crystal  symmetry  case  functional  remark  result
LuBiO₄  P2/c  -  r2SCAN  doubtful  harmonic average of the effective mass of holes over crystal directions 1.227 m_0
Ba₂Pt₃  R3̄m  -  PBEsol  without LO-TO splitting  highest optical phonon frequency at Γ 199 1/cm
NbTiSi  P-62m  -  BLYP  -  electronic density of states near the Fermi level (within about 0.2 eV) 0.897 states/eV per atom
CaRu₂Al₃  P4/mmm  -  r2SCAN  -  lowest optical-branch frequency at the BZ center (negative for an imaginary mode) 99.85 1/cm
Y₂AlInO₆  Cm  -3% biaxial strain in the (100) plane  PET-MAD-S 1.6 (machine-learned potential)  -  elastic strain energy 20.58 meV atom⁻¹; direction-averaged in-plane stress σip (positive for tension) -8.796 GPa
Pt₅In  P6̄2m  -  LDA  -  ΔHf -0.18 eV per atom
HfNb2TaC4  Pmmm  -  PET-MAD-S 1.6 (machine-learned potential)  -  lowest optical-branch frequency at the BZ center (negative for an imaginary mode) 95.14 1/cm
NaAgLi2ZrO4  Cm  -  MACE-MPA-0 (machine-learned potential)  -  highest Gamma-point phonon wavenumber of the calculated cell 572.9 1/cm
HfNiRhIn  F4̄3m  -  HSE06  -  V/N 16.1 Å3/atom
CoNi3V2Si6  Fmm2  -  PET-OMat-S (machine-learned potential)  -  V/N 13.4 Å3/atom
copper indium telluride  R3m  -  rev-vdW-DF2  -  electronic density of states near the Fermi level (within about 0.2 eV) 0.149 states/eV per atom
Sc₂NbAlC  P4/mmm  -  PBEsol  -  electronic density of states near the Fermi level (within about 0.2 eV) 0.569 states/eV per atom; G_VRH 93.53 GPa; Hill-averaged Young's modulus 227.4 GPa; elastic constant C11 265.5 GPa; elastic constant C12 37.10 GPa; elastic constant C13 66.96 GPa